{"formula": "Re on Mo's site in free-standing monolayer 2H-MoS2", "xc": "r2SCAN+rVV10", "remark": "depends on the cell's size; a lower bound, as the guest's own compounds aren't counted; not checked against measurements", "neutral defect formation energy under Mo-rich conditions, with μ_Re referenced to hcp Re [eV]": 1.94, "neutral defect formation energy under S-rich conditions, with μ_Re referenced to hcp Re [eV]": -0.84}
{"formula": "(Cr_WV_Se) pair in suspended monolayer 2H-WSe₂", "xc": "rev-vdW-DF2", "remark": "its spin or shape changed in this method; a lower bound, as the guest's own compounds aren't counted; not checked against measurements", "E_form of the neutral defect, W-rich, Cr reference: bcc bulk [eV]": 2.34, "E_form of the neutral defect, Se-rich, Cr reference: bcc bulk [eV]": 1.60}